First-principles data

optB88-vdW run on Ge2O3, V(Ge)^× defect (3-fold site) in a sheet, 30-site supercell (remark: doubtful) finished: IP = 6.41 eV
DFT-r2SCAN run on Sr2CoReO6 (P21/c), (010) surface, 5.5 Å film (remark: not the ground state) finished: IP = 4.14 eV
DFT-PBEsol run on Li2PtH6 (lithium hexahydridoplatinate(IV)) (No. 225), (111) slab, film 11.4 angstroms in thickness finished: IP = 6.02 eV
DFT-PBEsol run on (110)-oriented FeNaFr2Cl6 surface (No. 225), film 11.0 angstroms in thickness finished: IP = 5.88 eV
HSE06+D3 run on NiO2 (P63mc), sheet, 3 layers finished: IP = 9.59 eV
DFT-PBEsol run on TeO3 (tellurium trioxide) (No. 167), (10-10) slab, film 7.2 angstroms in thickness finished: IP = 8.27 eV
DFT-HSE06 run on (110)-oriented HfCu2Se3 surface (No. 12), film 7.5 angstroms in thickness finished: IP = 5.94 eV
r2SCAN+SOC run on InGeS3, Te(S) defect in a sheet, Te doping level: 16.7% (remark: doubtful) finished: IP = 6.31 eV
DFT (LDA) run on CaZnOS (P63mc), (11-20) surface, 9.3 Å film finished: IP = 5.34 eV
N12-SX run on (010)-oriented ordered Ga0.6Al0.4P0.4Sb0.6 surface (No. 8), film 6.2 angstroms in thickness finished: IP = 5.21 eV
HSE12 run on (010)-oriented ordered GaP0.5As0.5 surface (No. 11), film 9.8 angstroms in thickness finished: IP = 5.49 eV
MS1 run on CaSnO3 (calcium stannate), film with its surfaces parallel to the (110) planes, thickness: approx. 12 Å, indexing: ordered cell finished: IP = 5.74 eV
r2SCAN+rVV10+SOC run on (101)-oriented ordered Ge0.8Si0.2 surface (No. 141), film thickness: 11.8 Å, termination: H finished: IP = 4.49 eV
DFT-r2SCAN run on (11-20)-oriented PdNaO6I surface (No. 149), film 5.1 angstroms in thickness finished: IP = 7.13 eV
DFT-HSE06 run on YHBrI, sheet (remark: doubtful) finished: IP = 6.74 eV
HISS run on (11-20)-oriented ordered Mg0.4Cd0.6S0.8Te0.2 surface (No. 160), film 4.2 angstroms in thickness finished: IP = 6.89 eV